O vacancy near the interface of SiO2 on Si(001) under 1.5% biaxial compression, at a depth of 2.7 Å in amorphous SiO2 from interface 1, 2-fold coordinated by Si; TASK (remark: one site in one model; shallow levels aren't counted); Fermi-level-independent charge state within the band gap of Si: 0.00 e